Computed values

| Compound | Symmetry | Functional | Remark | Magnetization M [μB per atom] |
|---|---|---|---|---|
| Ni3In2O8 | C2/m | r²SCAN | - | 0.00 |
| LiSr3RuO6 | R-3c | r²SCAN | - | 0.00 |
| Sr2PaO4 | Pbam | r2SCAN+rVV10 | - | 0.00 |
| Ca3SeO6 | R-3 | r²SCAN | - | 0.00 |
| LiCu2As2 | C2/m | r²SCAN | - | 0.00 |
| double perovskite Ca2MgIrO6 | - | r²SCAN | - | 0.00 |
| wurtzite cadmium monoxide | P63mc | r²SCAN | - | 0.00 |
| NiBeP | Pnma | r²SCAN | - | 0.00 |
| MgO2 | Pa-3 | r2SCAN+rVV10 | - | 0.00 |
| CaPrCrO4 | Cmc21 | r2SCAN+U | 4f moments left out | 0.00 |
| AgCrZrS4 | Imma | r²SCAN | - | 0.00 |
| Co2Ta9S6 | P-62m | PBEsol | - | 0.00 |